Compound; Symmetry; System; Functional; Remark; Result
Sr2ZrTiO6; Fm-3m, cubic; at the lattice parameters of Ba2ZrTiO6; HSE06; -; calculated band-gap energy 3.85 eV
Ti4FeIr2Co; R-3m, rhombohedral; -; MACE-MPA-0 (machine-learned potential); -; E_form -0.66 eV atom⁻¹
InGa3Se2S2; P3m1; at 3 GPa; PBEsol+D3(BJ); -; calculated band-gap energy 0.92 eV
InBPSb; Pmm2, orthorhombic; -; PET-MAD-S 1.6 (machine-learned potential); without LO-TO splitting; highest optical phonon frequency at Γ 747 cm^-1